First-principles data

## the reaction Ir(MeCp)(cod)* + O* → Ir(cyclo[C(CH2)CHCHCHCH])(cod)* + OH* on Ir(100), cod: 1,5-cyclooctadiene
harmonic transition-state theory on optB88-vdW//rev-vdW-DF2 results
remark: the same calculation in rev-vdW-DF2 missed its lab check on barriers; an adsorbate's ring lies on the surface, and has nearly left its metal
log10 k$_{b}$ (s⁻¹ per site, unit coverages) at 300 °C: -18.8

## SiO$_{2}$(101) (α-cristobalite, 4.9 single silanols/nm²), band of the Hf-Cl stretch of Cl bonded to Hf (the lower in wavenumber of 2 such; one mode per cell) at the reacting site after the step Ta-O-H* + HfCl4 → Ta-O-HfCl3* + HCl (earlier: TaCl5 binds at O-H and loses Cl as HCl, then H2O replaces the grafted group's Cl with OH, releasing HCl (four times)), 1.6 nm² cell
GGA-PBEsol results
remark: not checked against measurements; the product may have lower forms; less sure, as it couples to atoms that were held
I$_{IR}$ per cell (E ⊥ surface): 0.2 km/mol

## F-doped 2H-MoTe$_{2}$ (P63/mmc) with 2.08% of Te sites substituted (5.4×10²⁰ cm⁻³), bulk layered crystal, periodic array of neutral dopants, at the undoped r2SCAN+rVV10 lattice, site symmetry m, no spin-orbit coupling
r2SCAN on r2SCAN+rVV10 geometries results
remark: not checked against measurements; another form is close in energy, and other methods may prefer it
root-mean-square matrix element for electron scattering by dopants, multiplied by the cell volume, at wavevector transfer 0.59 Å⁻¹ and 0.02 eV from the band edge: 5 eV Å³

## transition state of the gas-phase abstraction reaction between NiCl$_{2}$ and GeH$_{3}$ to give NiCl and GeH$_{3}$Cl, doublet path, step 1 of 2
ωB97X-D3(BJ) results
nickel–chlorine distance for the bond that the reaction cleaves: 2.09 Å
Mayer bond index of the Ni-Cl bond that the reaction cleaves: 0.87
germanium–chlorine distance for the bond that the reaction forms: 2.70 Å
Ge–Cl Mayer BO (bond made in the reaction): 0.30

## isolated Ga adatom on clean anatase TiO$_{2}$(101)
r2SCAN+rVV10 results
closest O separation at the diffusion saddle point (lowest-barrier hop): 1.88 Å
height h at the TS of the most favorable hop, above the top atom of the clean surface: 1.64 Å
Bader charge at the transition state for the most favourable hop: 0.76 e
magnitude of the adatom's Hirshfeld magnetic moment (spin only) at the easiest hop's transition state: 0.00 Bohr magnetons

## otherwise uncovered (110) surface of InSb, reaction AsH2C(CH3)3(g) + CH3* → AsHC(CH3)3* + CH4(g) (exchange with a surface group; the molecule's H atom bonds to the surface group's C atom, and the rest of the molecule stays on the surface) at a surface In atom, a neighbouring Sb bears H, 1.80 nm² cell
r2SCAN+rVV10 results
TS distance between the H and C atoms that become bonded: 1.47 Å
R(As-H) in the transition-state geometry, bond broken: 1.83 Å
R(In-C) in the transition-state geometry, bond broken: 2.39 Å
lower limit of the transition-state imaginary frequency: 1226 1/cm

## m-hafnium oxide, ($\mathrm{Ba_{Hf}}$–$\mathrm{C_{O}}$) defect complex, charge +2, on the O site with 3 Hf at 2.04 to 2.14 Å
r²SCAN results
QTAIM charge of a single O atom 5.3 Å away from the defect centre: -1.32 e

## clean Mo(110) surface, C atom (bonded to 2 H and 2 C) of intact adsorbed CpH, coverage 0.89 per nm²
r2SCAN on r2SCAN+rVV10 geometries results
C Bader charge (ground state): 0.05 e
Bader charge on C in the core-hole state, including the charge of the hole: -1.08 e
screening electrons gained by the adsorbate with the core hole (Bader count, which overstates charge transfer): 0.65